fergusonite yttrium orthoniobate (C2/c, monoclinic), Y(Nb) center, in the growth limit that most favours this defect by r²SCAN with HSE06 band edges (remark: further charges may be stable) -> formation energy with Fermi level at valence band top (charge -1) 4.48 eV, formation energy with Fermi level at valence band top (charge -2) 5.89 eV
K2AuP (Cmcm, orthorhombic), Mn(Au) center, in the growth limit that most favours this defect by r²SCAN+rVV10 with HSE06 band edges -> formation energy with Fermi level at valence band top (charge +1) 0.03 eV, formation energy with Fermi level at valence band top (charge 0) 0.76 eV
Sr2RhSbO6 (P2_1/c, monoclinic), W(Sb) center, in the growth limit that most favours this defect by r²SCAN with HSE06 band edges (remark: further charges may be stable) -> formation energy with Fermi level at valence band top (charge +1) -1.25 eV, formation energy with Fermi level at valence band top (charge 0) 0.68 eV
tricalcium tungstate (P2_1/c, monoclinic), W(Ca) center, Wyckoff 2a (0, 0, 0), at the chemical potential limit that most favors the defect by r²SCAN with HSE06 band edges -> formation energy with Fermi level at valence band top (charge +4) -12.51 eV, formation energy with Fermi level at valence band top (charge +3) -9.13 eV, formation energy with Fermi level at valence band top (charge +2) -5.48 eV, formation energy with Fermi level at valence band top (charge +1) -1.75 eV, formation energy with Fermi level at valence band top (charge 0) 2.52 eV, formation energy with Fermi level at valence band top (charge -1) 6.91 eV
NbO(AsO4) (P4/n, tetragonal), W(Nb) center, in the growth limit that most favours this defect by r²SCAN with HSE06 band edges (remark: further charges may be stable) -> formation energy with Fermi level at valence band top (charge +1) -2.70 eV, formation energy with Fermi level at valence band top (charge 0) 1.05 eV, formation energy with Fermi level at valence band top (charge -1) 4.72 eV
lithium metagermanate (Cmc2_1, orthorhombic), Al(Ge) center, in the growth limit that most favours this defect by r²SCAN with HSE06 band edges -> formation energy with Fermi level at valence band top (charge 0) 2.05 eV, formation energy with Fermi level at valence band top (charge -1) 3.86 eV
Ti3O3N2 (Cm, monoclinic), Nb(Ti) center, 2a site at x = 0.73, y = 0, z = 0.89, in equilibrium with the competing phases the host would decompose into by r²SCAN with HSE06 band edges (remark: further charges may be stable) -> formation energy with Fermi level at valence band top (charge +1) -2.12 eV
Ca2ZnO3 (Cmc2_1, orthorhombic), Zn(i) center, in the growth limit that most favours this defect by r²SCAN with HSE06 band edges (remark: further charges may be stable) -> formation energy with Fermi level at valence band top (charge +1) 0.22 eV
silicon(IV) selenide (P2_1/c, monoclinic), Mn(Si) center, at (0.12, 0.06, 0.12), Wyckoff 4e, for the growth condition that minimizes the defect's E_f by r²SCAN+rVV10 with HSE06 band edges -> formation energy with Fermi level at valence band top (charge +1) 1.11 eV, formation energy with Fermi level at valence band top (charge 0) 1.26 eV
BaAg2O2 (I4_1/amd, tetragonal), F(O) center, μi fixed by the host's decomposition phases by r²SCAN with HSE06 band edges -> formation energy with Fermi level at valence band top (charge +1) 0.56 eV
barium hexafluoroantimonate (P-1, triclinic), Si(Sb) center, in the growth limit that most favours this defect by r²SCAN+rVV10 with HSE06 band edges (remark: further charges may be stable) -> formation energy with Fermi level at valence band top (charge 0) 0.41 eV, formation energy with Fermi level at valence band top (charge -1) 4.70 eV
IGZO (Cmcm, orthorhombic), Mg(In) center, in the growth limit that most favours this defect by r²SCAN with HSE06 band edges (remark: further charges may be stable) -> formation energy with Fermi level at valence band top (charge 0) 1.38 eV